Relaxed structures from a DFT study of a Ga vacancy near the interface of pseudomorphic In0.5Ga0.5As on InP(001)

They can include metastable forms and reference structures, such as a clean host or a free molecule. Learned potentials proposed many of the starting structures, and made any amorphous part.

A periodic cell (As56Ga23In72P40, charge +3), relaxed in r2SCAN:
191
Lattice="11.8138 0 0 0 11.8138 0 0 0 35.5036" pbc="T T T"
As 10.288 1.541 0.744
As 4.376 1.551 0.761
As 1.54 4.306 0.756
As 7.445 4.306 0.757
As 10.286 7.442 0.754
As 4.377 7.454 0.753
As 1.544 10.216 0.75
As 7.441 10.212 0.751
Ga 2.96 2.932 2.219
Ga 8.86 2.903 2.195
In 0.005 5.87 2.169
In 5.902 5.874 2.163
Ga 2.956 8.83 2.205
Ga 8.853 8.813 2.195
In 0.024 11.8 2.155
In 5.917 11.791 2.161
As 10.217 10.329 3.629
As 1.616 1.425 3.688
As 7.51 1.426 3.681
As 4.312 4.424 3.68
As 10.22 4.379 3.657
As 1.611 7.328 3.667
As 7.512 7.317 3.673
As 4.314 10.334 3.665
In 11.805 8.839 5.044
In 0.01 2.916 5.117
In 5.907 2.924 5.109
Ga 8.841 5.802 5.097
Ga 2.958 5.879 5.136
In 5.895 8.816 5.081
Ga 2.995 11.8 5.139
Ga 8.879 11.758 5.088
As 10.268 7.282 6.522
As 10.179 1.424 6.633
As 4.351 1.455 6.641
As 1.6 4.396 6.607
As 7.495 4.37 6.634
As 4.325 7.36 6.604
As 1.613 10.253 6.575
As 7.498 10.329 6.602
Ga 8.58 8.493 7.72
In 0.277 0.22 7.856
Ga 8.867 2.93 8.114
Ga 2.99 2.965 8.064
In -0.001 5.842 8.077
In 5.897 5.872 8.066
Ga 2.999 8.844 8.064
In 5.923 11.783 8.127
As 1.614 7.359 9.491
As 1.629 1.523 9.61
As 7.505 1.469 9.647
As 4.328 4.417 9.565
As 10.22 4.406 9.559
As 7.494 7.384 9.566
As 4.304 10.324 9.556
Ga 2.989 0.008 11.018
Ga 2.976 5.906 11.028
Ga 8.869 5.885 10.996
In 5.923 8.912 11.035
As 9.018 11.788 10.98
In 5.891 2.982 11.111
In 11.797 2.97 11.066
In 0.259 8.653 11.26
As 4.279 1.495 12.511
As 10.153 1.517 12.544
As 1.569 4.483 12.499
As 7.472 4.515 12.504
As 4.325 7.412 12.485
As 10.169 7.416 12.464
As 1.599 10.439 12.523
As 7.503 10.476 12.486
In 11.774 0.029 14.049
In 5.876 0.095 14.043
Ga 2.924 2.998 13.96
Ga 8.78 3.038 13.99
In 5.881 5.959 14.032
In 11.801 5.952 14.016
Ga 2.969 8.886 13.965
Ga 8.864 8.943 13.954
As 1.572 1.557 15.428
As 4.293 4.426 15.43
As 10.197 4.444 15.425
As 1.595 7.456 15.426
As 7.497 7.485 15.407
As 4.309 10.339 15.428
As 7.491 1.561 15.465
As 10.203 10.331 15.462
Ga 2.934 0.036 16.865
Ga 8.847 0.04 16.895
Ga 2.944 5.935 16.871
Ga 8.847 5.965 16.865
In 5.881 3.001 16.98
In 11.796 2.999 16.962
In 0.004 8.883 16.973
In 5.901 8.898 16.965
As 4.341 1.402 18.348
As 1.534 4.569 18.349
As 7.444 4.582 18.342
As 4.354 7.31 18.342
As 1.541 10.475 18.349
As 10.259 1.413 18.354
As 10.259 7.312 18.352
As 7.439 10.477 18.358
In 2.937 2.982 19.924
In 8.844 2.991 19.922
In 2.946 8.887 19.921
In 8.85 8.89 19.927
In 5.888 0.032 19.976
In 11.804 0.03 19.972
In 5.895 5.939 19.972
In 11.801 5.933 19.975
P 1.461 1.524 21.406
P 7.366 1.529 21.4
P 4.429 4.43 21.4
P 10.336 4.429 21.405
P 1.463 7.432 21.401
P 7.369 7.432 21.405
P 4.429 10.335 21.405
P 10.339 10.338 21.403
In 2.944 0.018 22.874
In 8.85 0.022 22.868
In 5.895 2.975 22.915
In 11.803 2.972 22.916
In 2.944 5.926 22.87
In 8.85 5.927 22.874
In 5.898 8.88 22.916
In 11.806 8.88 22.914
P 4.419 1.483 24.354
P 10.324 1.482 24.354
P 1.478 4.453 24.353
P 7.384 4.453 24.354
P 4.419 7.389 24.353
P 10.327 7.39 24.353
P 1.478 10.359 24.355
P 7.386 10.361 24.352
In 5.9 0.01 25.834
In 11.806 0.01 25.834
In 2.946 2.963 25.833
In 8.852 2.963 25.834
In 5.899 5.917 25.834
In 11.807 5.917 25.834
In 2.947 8.869 25.834
In 8.853 8.871 25.832
P 1.472 1.481 27.302
P 7.379 1.48 27.303
P 4.428 4.434 27.302
P 10.336 4.434 27.302
P 1.472 7.387 27.302
P 7.379 7.388 27.301
P 4.429 10.341 27.302
P 10.335 10.341 27.302
In 2.949 0 28.774
In 8.856 -0.001 28.775
In 5.902 2.954 28.773
In 11.808 2.953 28.774
In 2.949 5.907 28.774
In 8.855 5.906 28.773
In 5.902 8.86 28.774
In 11.809 8.86 28.773
P 10.331 7.385 30.249
P 1.482 10.323 30.25
P 4.424 1.479 30.25
P 10.331 1.477 30.252
P 1.482 4.416 30.251
P 7.389 4.416 30.251
P 4.424 7.386 30.251
P 7.389 10.322 30.251
In 2.951 2.944 31.735
In 8.857 2.942 31.735
In 5.904 5.896 31.694
In 11.811 5.898 31.692
In 8.857 8.847 31.734
In 2.95 8.851 31.735
In 5.905 11.805 31.693
In 11.813 11.803 31.695
P 1.473 1.438 33.202
P 7.378 1.436 33.204
P 4.438 4.439 33.203
P 10.345 4.438 33.199
P 1.472 7.344 33.202
P 7.378 7.343 33.203
P 4.438 10.347 33.199
P 10.347 10.34 33.201
In 0.002 2.938 34.63
In 5.905 2.934 34.636
In 0 8.838 34.637
In 5.902 8.84 34.63
In 2.951 5.887 34.688
In 8.858 5.881 34.685
In 2.958 11.798 34.686
In 8.861 11.787 34.683

A periodic cell (As56Ga23In72P40, charge +3), relaxed in r2SCAN:
191
Lattice="11.8138 0 0 0 11.8138 0 0 0 35.5036" pbc="T T T"
As 4.365 1.55 0.754
As 10.275 1.544 0.758
As 1.527 4.311 0.758
As 7.433 4.309 0.753
As 4.366 7.456 0.76
As 10.272 7.454 0.753
As 1.525 10.218 0.752
As 7.43 10.213 0.761
Ga 2.947 2.926 2.214
Ga 8.851 2.924 2.209
In 5.896 5.873 2.17
In 11.802 5.88 2.169
Ga 2.937 8.833 2.211
Ga 8.847 8.821 2.214
In 5.887 11.782 2.169
In 11.805 11.781 2.174
As 1.597 1.424 3.671
As 7.496 1.422 3.66
As 4.295 4.422 3.676
As 10.203 4.418 3.668
As 1.592 7.33 3.67
As 7.502 7.314 3.677
As 4.281 10.33 3.672
As 10.202 10.316 3.668
In 0.001 2.93 5.084
In 5.903 2.919 5.088
Ga 2.943 5.88 5.133
Ga 8.85 5.852 5.141
In 5.879 8.812 5.073
In 11.798 8.816 5.095
Ga 2.935 11.782 5.141
Ga 8.843 11.772 5.11
As 4.322 1.45 6.601
As 10.217 1.445 6.567
As 1.58 4.392 6.603
As 7.487 4.361 6.623
As 10.214 7.34 6.609
As 4.305 7.356 6.6
As 1.558 10.293 6.604
As 7.472 10.284 6.562
Ga 2.973 2.937 8.026
Ga 8.859 2.862 8.035
In 5.885 5.857 8.041
Ga 2.921 8.816 8.032
Ga 8.782 8.787 8.003
In 5.872 11.718 8.028
In 11.771 11.783 8.03
In 11.8 5.859 8.062
As 1.607 1.407 9.499
As 7.503 1.354 9.543
As 4.321 4.384 9.544
As 7.483 7.329 9.522
As 1.575 7.357 9.531
As 4.265 10.297 9.519
As 10.146 10.278 9.493
As 10.153 4.367 9.565
In 0.276 3.192 10.774
In 5.896 8.841 10.93
As 9.018 0.034 11.049
In 5.916 2.896 11.01
Ga 2.99 5.923 10.983
Ga 8.867 5.929 11.015
In 11.794 8.841 10.985
Ga 2.982 11.808 10.995
As 1.605 10.321 12.424
As 7.501 10.365 12.379
As 4.31 1.46 12.475
As 1.63 4.495 12.533
As 7.473 4.455 12.457
As 4.339 7.392 12.461
As 10.226 7.379 12.472
In 5.922 0.021 13.941
Ga 3.001 2.973 13.923
Ga 2.983 8.855 13.926
Ga 8.864 8.879 13.876
In 5.888 5.947 13.998
In 0.007 5.971 13.99
In 0.268 11.598 14.221
Ga 8.578 3.319 14.271
As 7.506 1.508 15.425
As 1.626 1.596 15.443
As 4.311 4.424 15.424
As 1.614 7.451 15.422
As 7.505 7.471 15.392
As 4.332 10.326 15.389
As 10.164 10.346 15.396
As 10.264 4.493 15.496
Ga 2.991 0.018 16.863
Ga 8.876 0.046 16.915
Ga 2.957 5.935 16.87
Ga 8.847 6.008 16.901
In 0.01 8.896 16.94
In 5.904 8.887 16.942
In 5.894 2.996 16.968
In 11.81 2.973 17.011
As 7.46 4.573 18.338
As 4.369 7.305 18.34
As 1.559 10.473 18.329
As 7.449 10.464 18.339
As 4.37 1.399 18.351
As 10.274 1.397 18.383
As 1.554 4.569 18.354
As 10.279 7.346 18.36
In 2.955 2.981 19.932
In 8.853 2.994 19.938
In 2.958 8.88 19.917
In 8.855 8.904 19.942
In 0.021 0.011 19.986
In 5.913 0.019 19.979
In 0.004 5.939 19.977
In 5.905 5.932 19.974
P 1.479 1.521 21.407
P 7.377 1.525 21.404
P 4.444 4.428 21.404
P 10.349 4.436 21.403
P 1.476 7.434 21.403
P 7.379 7.428 21.401
P 4.439 10.331 21.398
P 10.354 10.339 21.412
In 2.958 0.014 22.882
In 8.862 0.023 22.882
In 0.001 2.972 22.919
In 5.905 2.97 22.925
In 2.954 5.924 22.878
In 8.859 5.928 22.882
In 0.002 8.874 22.926
In 5.905 8.876 22.919
P 4.427 1.481 24.357
P 10.335 1.486 24.356
P 1.485 4.452 24.354
P 7.392 4.452 24.355
P 4.426 7.388 24.355
P 10.333 7.388 24.358
P 1.486 10.358 24.357
P 7.391 10.359 24.351
In 5.907 0.007 25.843
In 11.812 0.009 25.843
In 2.951 2.961 25.842
In 8.858 2.963 25.844
In 5.905 5.915 25.843
In 11.812 5.914 25.844
In 2.952 8.868 25.843
In 8.857 8.87 25.842
P 1.475 1.481 27.305
P 7.383 1.481 27.304
P 4.431 4.434 27.304
P 10.339 4.435 27.306
P 1.475 7.387 27.304
P 7.382 7.388 27.304
P 4.432 10.341 27.304
P 10.338 10.342 27.303
In 5.903 2.952 28.783
In 11.809 2.952 28.784
In 2.949 5.905 28.784
In 8.856 5.906 28.784
In 5.902 8.858 28.783
In 11.809 8.859 28.782
In 2.949 11.812 28.784
In 8.856 11.813 28.784
P 4.422 1.479 30.253
P 10.329 1.479 30.253
P 1.48 4.417 30.253
P 7.387 4.416 30.253
P 4.422 7.386 30.253
P 10.329 7.386 30.254
P 1.48 10.324 30.253
P 7.387 10.323 30.252
In 2.947 2.943 31.744
In 8.854 2.942 31.745
In 5.9 5.896 31.702
In 11.807 5.896 31.703
In 2.946 8.85 31.745
In 8.853 8.85 31.744
In 5.901 11.802 31.703
In 11.806 11.803 31.703
P 1.465 1.439 33.203
P 7.373 1.436 33.204
P 4.431 4.44 33.205
P 10.339 4.438 33.205
P 1.465 7.345 33.204
P 7.371 7.345 33.203
P 4.432 10.346 33.204
P 10.336 10.347 33.204
In 5.898 2.933 34.639
In 11.806 2.933 34.644
In 5.896 8.839 34.642
In 11.803 8.841 34.64
In 2.945 5.888 34.697
In 8.85 5.886 34.694
In 2.943 11.795 34.694
In 8.849 11.791 34.7

A periodic cell (As56Ga23In72P40, charge +3), relaxed in r2SCAN:
191
Lattice="11.8138 0 0 0 11.8138 0 0 0 35.5036" pbc="T T T"
As 4.355 1.614 0.779
As 10.266 1.617 0.784
As 1.518 4.375 0.773
As 7.418 4.403 0.799
As 4.358 7.527 0.783
As 10.258 7.527 0.787
As 1.516 10.288 0.797
As 7.423 10.289 0.774
In 5.885 0.041 2.208
In 11.792 0.049 2.226
Ga 2.94 3.003 2.247
Ga 8.844 3.009 2.244
In 5.902 5.995 2.241
In 11.808 5.956 2.198
Ga 2.949 8.91 2.262
Ga 8.847 8.928 2.252
As 1.599 1.5 3.709
As 7.497 1.5 3.687
As 4.288 4.51 3.688
As 10.188 4.521 3.693
As 1.585 7.416 3.696
As 7.468 7.51 3.742
As 4.29 10.415 3.724
As 10.181 10.416 3.727
In 5.862 2.966 5.104
In 11.808 3.019 5.109
Ga 8.855 6.034 5.133
In 11.804 8.914 5.141
Ga 2.945 0.043 5.212
Ga 8.793 0.037 5.195
Ga 2.945 5.966 5.164
In 5.909 9.03 5.263
As 7.43 4.542 6.532
As 4.319 1.528 6.649
As 10.221 1.497 6.625
As 1.559 4.492 6.601
As 4.312 7.447 6.62
As 10.193 7.484 6.649
As 1.558 10.373 6.657
As 7.422 10.578 6.835
Ga 9.108 3.318 7.742
Ga 2.938 3.021 8.036
In 0.008 5.991 8.072
In 5.866 5.957 8.107
Ga 2.977 8.915 8.089
Ga 8.796 8.94 8.112
In 0.004 0.055 8.154
In 5.971 0.432 8.447
As 4.331 4.397 9.53
As 10.247 4.441 9.549
As 1.638 7.396 9.549
As 4.367 10.399 9.53
As 1.66 1.484 9.55
As 7.503 7.391 9.555
As 10.246 10.318 9.639
In 5.968 2.564 10.587
In 0.007 2.878 10.984
Ga 8.801 5.842 11.003
Ga 2.97 5.857 11.003
In 5.888 8.856 10.996
Ga 2.977 11.761 11.036
As 8.762 11.776 11.018
In 0.034 8.773 11.089
As 7.425 4.185 12.247
As 4.378 1.439 12.409
As 10.258 1.328 12.481
As 1.583 4.383 12.457
As 4.346 7.318 12.462
As 10.226 7.261 12.467
As 7.556 10.247 12.538
As 1.623 10.28 12.491
In 5.931 5.727 13.844
Ga 2.99 2.901 13.879
Ga 8.812 2.869 13.852
Ga 2.984 8.783 13.931
In 0.016 5.826 13.987
Ga 8.93 8.721 13.972
In 0.051 11.687 14.023
In 5.904 11.788 13.963
As 10.195 4.301 15.349
As 7.491 7.268 15.337
As 7.515 1.447 15.399
As 1.63 1.458 15.375
As 4.318 4.34 15.376
As 1.608 7.353 15.4
As 4.334 10.242 15.389
As 10.222 10.227 15.43
Ga 2.966 5.846 16.835
Ga 8.862 5.813 16.822
Ga 2.974 11.755 16.833
In 0.003 2.886 16.886
In 5.911 2.899 16.906
In 0.024 8.787 16.94
In 5.928 8.758 16.874
Ga 8.86 11.751 16.854
As 4.369 1.329 18.314
As 10.279 1.324 18.312
As 1.534 4.474 18.298
As 7.447 4.472 18.32
As 4.37 7.23 18.312
As 10.264 7.211 18.302
As 1.554 10.393 18.319
As 7.441 10.359 18.3
In 2.952 2.908 19.89
In 8.868 2.904 19.898
In 0.005 5.856 19.941
In 5.913 5.862 19.946
In 2.965 8.814 19.897
In 8.866 8.805 19.891
In 0.009 11.77 19.948
In 5.912 11.757 19.934
P 1.468 1.467 21.384
P 7.373 1.456 21.374
P 4.431 4.371 21.377
P 10.342 4.37 21.382
P 1.466 7.369 21.375
P 7.374 7.37 21.384
P 4.436 10.279 21.384
P 10.342 10.273 21.375
In 0.002 2.924 22.903
In 5.907 2.921 22.893
In 2.954 5.877 22.858
In 8.862 5.877 22.861
In 0.002 8.83 22.898
In 5.91 8.831 22.902
In 2.955 11.785 22.861
In 8.862 11.781 22.856
P 4.419 1.45 24.342
P 10.324 1.447 24.341
P 1.477 4.419 24.344
P 7.381 4.415 24.339
P 4.418 7.356 24.342
P 10.326 7.356 24.343
P 1.476 10.324 24.342
P 7.385 10.325 24.343
In 2.952 2.941 25.834
In 8.857 2.939 25.832
In 5.905 5.893 25.833
In 11.812 5.894 25.835
In 2.951 8.848 25.833
In 8.859 8.848 25.834
In 5.906 11.801 25.834
In 11.811 11.801 25.834
P 1.466 1.473 27.302
P 7.373 1.473 27.302
P 4.423 4.427 27.302
P 10.329 4.426 27.3
P 1.467 7.38 27.302
P 7.373 7.38 27.302
P 4.424 10.334 27.301
P 10.33 10.334 27.303
In 2.949 0.004 28.787
In 8.855 0.004 28.789
In 5.902 2.957 28.786
In 11.808 2.958 28.787
In 2.949 5.91 28.788
In 8.856 5.911 28.786
In 5.903 8.866 28.789
In 11.809 8.864 28.787
P 4.414 1.497 30.261
P 10.319 1.497 30.261
P 1.471 4.435 30.262
P 7.379 4.434 30.258
P 4.413 7.404 30.26
P 10.321 7.404 30.261
P 1.472 10.341 30.26
P 7.378 10.345 30.265
In 5.899 0.024 31.726
In 11.806 0.017 31.718
In 5.9 5.926 31.717
In 11.807 5.928 31.722
In 2.946 2.972 31.76
In 8.852 2.975 31.76
In 2.946 8.88 31.761
In 8.855 8.881 31.761
P 1.457 1.478 33.218
P 7.363 1.49 33.228
P 4.424 4.482 33.219
P 10.329 4.482 33.222
P 1.458 7.389 33.225
P 7.365 7.386 33.218
P 4.421 10.389 33.222
P 10.332 10.388 33.224
In 2.939 0.032 34.725
In 8.851 0.039 34.721
In 5.898 3 34.681
In 11.804 2.984 34.665
In 2.949 5.942 34.723
In 8.851 5.945 34.723
In 5.898 8.892 34.666
In 11.807 8.897 34.678

A periodic cell (As56Ga23In72P40, net moment 1 μB), relaxed in r2SCAN:
191
Lattice="11.8138 0 0 0 11.8138 0 0 0 35.5036" pbc="T T T"
As 4.345 1.62 0.791
As 10.255 1.624 0.793
As 1.505 4.385 0.78
As 7.408 4.41 0.809
As 4.351 7.534 0.786
As 10.249 7.532 0.794
As 1.505 10.3 0.799
As 7.411 10.306 0.781
In 5.884 0.061 2.235
In 11.785 0.06 2.247
In 11.787 5.956 2.223
Ga 2.916 3.006 2.264
Ga 8.828 3.011 2.269
In 5.891 6.004 2.261
Ga 2.937 8.92 2.268
Ga 8.831 8.936 2.263
As 1.563 1.524 3.734
As 7.488 1.512 3.721
As 4.274 4.509 3.691
As 10.172 4.519 3.714
As 1.57 7.427 3.7
As 4.278 10.423 3.725
As 10.173 10.419 3.732
As 7.464 7.512 3.752
In 5.864 3.012 5.146
Ga 2.928 0.061 5.208
Ga 8.828 0.059 5.232
In 11.741 3.006 5.185
Ga 2.927 5.968 5.165
Ga 8.826 6.014 5.169
In 11.789 8.92 5.162
In 5.898 9.036 5.267
As 4.316 1.521 6.644
As 1.547 4.494 6.607
As 7.455 4.529 6.577
As 4.288 7.461 6.614
As 10.136 1.55 6.704
As 10.185 7.477 6.659
As 1.546 10.39 6.66
As 7.434 10.562 6.826
Ga 2.938 3.02 8.033
In 11.777 0.082 8.126
Ga 8.679 3.033 8.135
In 5.858 5.96 8.068
In 11.787 5.959 8.094
Ga 2.954 8.919 8.095
Ga 8.794 8.933 8.127
In 5.976 0.411 8.422
As 1.644 1.49 9.543
As 4.358 4.386 9.518
As 10.216 4.42 9.525
As 1.635 7.38 9.539
As 4.361 10.388 9.518
As 7.506 7.371 9.557
As 10.256 10.317 9.643
In 6.117 2.576 10.442
In 11.811 2.921 10.967
Ga 8.859 5.838 11
Ga 2.993 5.853 10.977
In 5.904 8.861 10.978
Ga 3.003 11.792 11.015
As 8.771 11.8 11.003
In 0.059 8.785 11.077
As 7.456 4.194 12.241
As 4.452 1.484 12.336
As 10.286 1.335 12.482
As 1.612 4.383 12.45
As 4.364 7.317 12.452
As 10.25 7.281 12.475
As 1.655 10.297 12.48
As 7.569 10.253 12.53
Ga 3.039 2.893 13.831
Ga 8.835 2.874 13.832
In 5.951 5.726 13.822
In 5.915 -0.001 13.92
Ga 3.006 8.792 13.907
In 0.04 5.832 13.967
Ga 8.936 8.741 13.953
In 0.073 11.7 14.005
As 10.22 4.303 15.343
As 7.512 7.27 15.33
As 1.671 1.463 15.358
As 7.533 1.452 15.387
As 4.338 4.34 15.366
As 1.632 7.362 15.392
As 10.241 10.236 15.424
As 4.362 10.254 15.37
Ga 8.883 5.819 16.797
Ga 2.989 5.852 16.806
In 5.949 8.767 16.85
Ga 2.999 11.762 16.807
Ga 8.88 11.761 16.827
In 0.034 2.887 16.858
In 5.931 2.904 16.886
In 0.039 8.796 16.919
As 4.39 1.33 18.309
As 10.301 1.329 18.302
As 1.561 4.479 18.289
As 7.472 4.477 18.312
As 4.39 7.235 18.302
As 10.282 7.214 18.298
As 1.58 10.398 18.308
As 7.465 10.365 18.291
In 2.972 2.913 19.864
In 8.889 2.907 19.87
In 0.023 5.857 19.912
In 5.932 5.867 19.918
In 2.984 8.818 19.869
In 8.885 8.809 19.865
In 0.028 11.772 19.918
In 5.932 11.758 19.909
P 1.485 1.47 21.374
P 7.393 1.458 21.365
P 4.449 4.375 21.369
P 10.36 4.373 21.375
P 1.484 7.372 21.365
P 7.392 7.374 21.375
P 4.453 10.281 21.377
P 10.36 10.277 21.367
In 2.969 5.88 22.836
In 8.877 5.879 22.839
In 2.97 11.788 22.839
In 8.878 11.783 22.835
In 0.016 2.926 22.882
In 5.923 2.923 22.871
In 0.018 8.831 22.875
In 5.925 8.833 22.882
P 4.432 1.454 24.335
P 10.337 1.45 24.335
P 1.49 4.423 24.336
P 7.394 4.419 24.332
P 4.43 7.359 24.335
P 10.339 7.36 24.335
P 1.489 10.328 24.334
P 7.398 10.329 24.337
In 2.962 2.944 25.819
In 8.868 2.942 25.818
In 0.009 5.897 25.82
In 5.915 5.896 25.819
In 2.962 8.85 25.819
In 8.87 8.85 25.82
In 0.008 11.802 25.82
In 5.916 11.804 25.82
P 1.474 1.478 27.297
P 7.381 1.478 27.298
P 4.43 4.432 27.297
P 10.337 4.431 27.296
P 1.474 7.385 27.297
P 7.38 7.385 27.297
P 4.431 10.339 27.297
P 10.337 10.338 27.299
In 2.954 0.007 28.782
In 8.86 0.007 28.783
In 0 2.961 28.781
In 5.907 2.961 28.78
In 2.953 5.914 28.782
In 8.861 5.915 28.781
In 0 8.867 28.781
In 5.908 8.869 28.782
P 4.415 1.504 30.259
P 10.321 1.503 30.26
P 1.472 4.441 30.261
P 7.379 4.442 30.257
P 4.415 7.41 30.259
P 10.322 7.41 30.259
P 1.473 10.347 30.258
P 7.379 10.35 30.263
In 5.899 0.03 31.728
In 11.806 0.023 31.722
In 5.899 5.931 31.722
In 11.806 5.932 31.726
In 2.946 2.978 31.764
In 8.85 2.98 31.762
In 2.945 8.884 31.763
In 8.854 8.886 31.764
P 1.454 1.486 33.221
P 7.357 1.5 33.229
P 4.42 4.49 33.223
P 10.323 4.489 33.223
P 1.453 7.397 33.227
P 7.361 7.394 33.222
P 4.418 10.396 33.221
P 10.328 10.396 33.225
In 2.936 0.039 34.736
In 8.846 0.048 34.731
In 5.889 3.006 34.697
In 11.795 2.989 34.678
In 2.941 5.948 34.736
In 8.843 5.948 34.737
In 5.893 8.903 34.678
In 11.798 8.902 34.69

A periodic cell (As56Ga23In72P40, charge -1), relaxed in r2SCAN:
191
Lattice="11.8138 0 0 0 11.8138 0 0 0 35.5036" pbc="T T T"
As 4.368 1.542 0.786
As 10.277 1.531 0.795
As 1.525 4.311 0.792
As 7.431 4.308 0.783
As 4.368 7.444 0.792
As 10.274 7.447 0.785
As 1.526 10.213 0.782
As 7.432 10.215 0.791
In 5.889 5.859 2.241
In 11.794 5.871 2.241
In 5.89 11.777 2.238
In 11.803 11.761 2.246
Ga 2.939 2.913 2.272
Ga 8.845 2.915 2.265
Ga 2.931 8.817 2.268
Ga 8.847 8.819 2.272
As 1.585 1.418 3.717
As 7.495 1.422 3.715
As 4.287 4.399 3.727
As 10.193 4.4 3.715
As 1.581 7.326 3.726
As 7.501 7.311 3.718
As 4.276 10.313 3.71
As 10.208 10.288 3.731
In 5.881 2.894 5.192
In 11.791 2.906 5.182
Ga 2.914 5.844 5.213
Ga 8.839 5.84 5.218
In 5.873 8.799 5.15
In 11.782 8.778 5.224
Ga 2.924 11.762 5.209
Ga 8.862 11.776 5.19
As 4.29 7.328 6.636
As 7.482 10.279 6.599
As 4.276 1.427 6.664
As 10.216 1.421 6.663
As 1.564 4.356 6.674
As 7.482 4.353 6.678
As 10.228 7.25 6.712
As 1.537 10.302 6.671
In 5.861 5.834 8.124
Ga 2.906 8.793 8.091
Ga 8.802 8.777 8.056
In 5.865 11.711 8.08
In 0.056 0.057 8.205
Ga 2.851 2.829 8.183
Ga 8.888 2.902 8.164
In 11.757 5.696 8.258
As 7.48 7.332 9.538
As 4.261 10.278 9.536
As 10.173 10.271 9.514
As 7.461 1.377 9.566
As 4.266 4.348 9.567
As 1.541 7.324 9.558
As 1.421 1.602 9.79
As 10.24 4.16 9.805
Ga 2.899 0.012 10.947
Ga 2.861 5.804 11.035
Ga 8.837 5.844 10.991
In 5.848 8.79 10.981
As 8.976 0.004 11.052
In 5.892 2.933 11.085
In 11.809 8.828 11.063
In 11.19 2.553 11.952
As 1.632 10.322 12.447
As 7.47 10.323 12.398
As 4.278 1.446 12.487
As 1.451 4.324 12.469
As 7.421 4.515 12.486
As 4.26 7.328 12.461
As 10.215 7.327 12.477
In 0.038 0.256 13.586
Ga 9.126 3.151 13.677
Ga 2.932 2.999 13.922
Ga 2.988 8.884 13.896
Ga 8.929 8.907 13.883
In 5.981 0.1 13.952
In 0.063 5.932 14
In 5.89 5.974 13.99
As 7.685 1.644 15.233
As 10.308 10.497 15.201
As 1.592 1.523 15.375
As 4.32 4.433 15.406
As 1.644 7.48 15.41
As 7.53 7.497 15.383
As 4.357 10.366 15.357
As 10.213 4.527 15.462
Ga 8.913 0.086 16.71
Ga 2.989 0.066 16.789
In 6.023 2.991 16.799
Ga 2.983 5.954 16.832
In 0.019 9.016 16.789
In 0.02 3.015 16.862
Ga 8.904 6.033 16.859
In 5.936 8.936 16.888
As 4.438 1.45 18.257
As 10.296 1.426 18.285
As 1.564 4.578 18.31
As 7.483 4.596 18.297
As 4.402 7.341 18.31
As 10.326 7.439 18.294
As 1.582 10.504 18.291
As 7.51 10.528 18.259
In 3.006 3.001 19.833
In 8.89 3.006 19.842
In 0.029 0.061 19.892
In 5.947 0.061 19.878
In 0.022 5.99 19.881
In 5.935 5.95 19.909
In 2.974 8.913 19.85
In 8.889 8.957 19.859
P 10.374 4.471 21.347
P 4.474 10.369 21.348
P 1.512 1.552 21.352
P 7.408 1.552 21.363
P 4.464 4.453 21.372
P 1.497 7.459 21.37
P 7.411 7.466 21.355
P 10.379 10.384 21.379
In 2.981 0.041 22.813
In 8.882 0.054 22.83
In 0.03 3.005 22.844
In 2.973 5.948 22.823
In 8.883 5.954 22.814
In 5.931 2.992 22.865
In 0.02 8.905 22.867
In 5.929 8.904 22.855
P 4.448 1.503 24.328
P 10.363 1.52 24.323
P 1.504 4.475 24.329
P 7.415 4.478 24.324
P 4.449 7.415 24.324
P 10.354 7.412 24.328
P 1.511 10.385 24.325
P 7.412 10.383 24.326
In 0.017 0.032 25.802
In 5.922 0.026 25.808
In 2.968 2.979 25.805
In 8.878 2.986 25.804
In 0.014 5.934 25.808
In 5.922 5.935 25.804
In 2.97 8.888 25.805
In 8.874 8.888 25.805
P 1.492 1.498 27.291
P 7.401 1.5 27.287
P 4.449 4.452 27.288
P 10.355 4.454 27.294
P 1.492 7.406 27.289
P 7.398 7.405 27.29
P 4.448 10.358 27.292
P 10.357 10.361 27.286
In 2.961 0.011 28.773
In 8.869 0.012 28.769
In 0.007 2.964 28.772
In 5.915 2.964 28.77
In 2.961 5.917 28.771
In 8.867 5.919 28.774
In 0.007 8.872 28.77
In 5.914 8.87 28.771
P 4.434 1.49 30.253
P 10.34 1.489 30.253
P 1.491 4.427 30.253
P 7.398 4.427 30.254
P 4.433 7.396 30.253
P 10.341 7.397 30.254
P 1.491 10.334 30.254
P 7.399 10.335 30.251
In 0 5.9 31.719
In 5.906 5.901 31.718
In -0.001 11.809 31.718
In 5.908 11.807 31.717
In 2.953 2.948 31.757
In 8.861 2.947 31.758
In 2.953 8.854 31.758
In 8.859 8.855 31.756
P 1.472 1.443 33.219
P 7.379 1.441 33.218
P 4.436 4.442 33.218
P 10.345 4.439 33.222
P 1.472 7.348 33.218
P 7.377 7.351 33.218
P 4.439 10.348 33.219
P 10.342 10.349 33.218
In 5.897 2.93 34.678
In 11.805 2.928 34.688
In 2.944 5.884 34.735
In 8.85 5.885 34.732
In 5.897 8.837 34.685
In 11.803 8.838 34.678
In 2.946 11.791 34.733
In 8.852 11.791 34.735
